Computed values

Cd4Zn2Se5Te [P3m1], Sb substituting for Se (site 2 of 5), 1 in 15 by r²SCAN → theoretical E_gap (HOMO-LUMO) 0.000 eV